First-principles data

ZnFeP2O7 in P1; r²SCANh; magnetic moment 0.36 μB/atom